Simulation summary

Calculations on Hf4Fe3Rh [Pmmm] with PBEsol+SOC yield a total magnetic moment per atom of 0.10 Bohr magnetons per atom. Calculations on Co5Al [P-62m] ((0001)-plane biaxial strain: +1%) with LDA yield a total magnetic moment per atom of 1.04 Bohr magnetons per atom. Calculations on BaPbUCoO6 [P4/nmm] with TM (remark: doubtful) yield a total magnetic moment per atom of 0.26 Bohr magnetons per atom. With HSE06, we obtain for MnRuBr6 [C2/m] (-1.6% biaxial strain in the (010) plane) a total magnetic moment per atom of 0.87 Bohr magnetons per atom. Calculations on Fe4IrNiSi2 [P-4m2] with r2SCAN yield a total magnetic moment per atom of 1.34 Bohr magnetons per atom. With r2SCAN, we obtain for RuNiSi [P4/nmm] a total magnetic moment per atom of 0.53 Bohr magnetons per atom. Calculations on Co3Rh2PtNi2 [Cm] with HSEsol yield a total magnetic moment per atom of 1.26 Bohr magnetons per atom. Calculations on LaFe2Ga [P63/mmc] (ferromagnetic) with optB88-vdW yield a total magnetic moment per atom of 0.45 Bohr magnetons per atom.